First-principles data

[ωB97X-D3(BJ)] gas-phase addition of HF to WO2Cl2 to form WO(OH)Cl2F: Hirshfeld charge on the W in the product = 0.81 e